MnPtAl in P63/mmc was studied in r2SCAN meta-GGA, where its bulk modulus B equals 154 GPa.

Ag7Sn in P-6m2 was studied in r²SCAN+rVV10, from the optical spectrum, where its Drude plasma energy ħω_p equals 6.11 eV.